Simulation summary

Cd₂Zn₃SSe₄ (R3m) (-4.5% equibiaxial strain in (112̄0), other strain components zero) was studied in HISS, where its calculated electronic band gap equals 2.52 eV.
Measurements on Zr2Al (phase not stated) find a band gap of 0 eV (metallic, no gap). Within DFT-PBEsol, B82-Zr₂Al (P6₃/mmc) is found to have a calculated electronic band gap of 0.00 eV.
Within HSE06+D3(BJ), Ca₂SCl₂ (P3̄m1) is found to have a calculated electronic band gap of 4.80 eV.
LiAlSiSe₄ (I4̄) was studied in HSE12, where its calculated electronic band gap equals 3.98 eV.
Within DFT-HSE06, InSbNAs (R3m) (cell parameters taken from InGaNAs) is found to have a calculated electronic band gap of 0.00 eV.
VOCl₂Br (C2/m) (cell parameters taken from TaOCl₂Br) was studied in DD-RSH-CAM, where its calculated electronic band gap equals 2.28 eV.
Within DFT-HSE06, TiSi3C4 (P3m1) (at 2.5 GPa) is found to have a calculated electronic band gap of 1.73 eV.
Within DFT-HSE06, LaYO₃ (lanthanum yttrium oxide) (P3̄m1) (under an applied pressure of 5 GPa) is found to have a calculated electronic band gap of 5.50 eV.
Within DFT-HSE06, PbCd₄S₃Se₂ (C2/m) is found to have a calculated electronic band gap of 1.01 eV.
Ge₂TiF₈ (C2/m) was studied in rVV10, where its calculated electronic band gap equals 2.60 eV.
Zr₃STe₅ (P3m1) was studied in vdW-DF, where its calculated electronic band gap equals 0.00 eV.
Within DFT-HSE06, yavapaiite-type BaGeP2O8 (C2/m) is found to have a calculated electronic band gap of 6.61 eV.
GeH₃Cl (chlorogermane) (Cmc2₁) (under an applied pressure of 3 GPa) was studied in HSE06+D3, where its calculated electronic band gap equals 5.93 eV.
Within DFT-PBEsol, Cs₂NaSbSe₄ (I4̄2m) is found to have a calculated electronic band gap of 1.59 eV.
Within DFT-HSE06, Sc₃Se₂S (Immm) (ε_[001] = +2%, uniaxial) is found to have a calculated electronic band gap of 0.00 eV.
GaAl₂As₃ (C222) was studied in DFT-r2SCAN, where its calculated electronic band gap equals 1.74 eV.
Within DFT-HSE06, RbNaMg₂P₂ (P4mm) (cell parameters taken from KNaMg₂P₂) is found to have a calculated electronic band gap of 2.18 eV.
Ga₃AlP₂As₂ (Pmm2) (under an applied pressure of 0.5 GPa) was studied in DD-r2SCANH, where its calculated electronic band gap equals 2.05 eV.
RaAuSeF (P4/nmm) was studied in DFT-HSE06, where its calculated electronic band gap equals 1.08 eV.
Within evGW0@r2SCAN, Al₃GaTe₆ (P1) is found to have a calculated electronic band gap of 1.53 eV.
Within DFT-HSE06, ZrPS (P4/nmm) is found to have a calculated electronic band gap of 0.00 eV.
Within TASK, Mg₂PbSiSb₄ (I4̄) is found to have a calculated electronic band gap of 0.58 eV.
Within DFT-HSE06, GaAlIn₂PAs₃ (Pmm2) is found to have a calculated electronic band gap of 1.24 eV.
rhombohedral BiAlO₃ (R3c) (+1.6% biaxial strain parallel to (112̄0)) was studied in DD-RSH-CAM, where its calculated electronic band gap equals 5.07 eV.